Computed values

Formula, Case, Method, N-C distance at the transition state (a bond that the reaction forms) [Å], H-C distance at the transition state (a bond that the reaction forms) [Å], N-H distance at the transition state (a bond that the reaction breaks) [Å], Lower bound on the transition state's imaginary frequency [cm-1]
"H-covered 4H-SiC(0001) with bilayer steps, apart from the reacting sites", "reaction NH3(g) → NH2* + H* (dissociative adsorption) at two neighbouring atoms of a step's edge (bare C and bare C), 2.62 nm² cell", r2SCAN+rVV10, 1.52, 1.65, 1.27, 1223